[EAM (force field)] Ag5Pd3 (I4/mmm): bulk modulus K = 131 GPa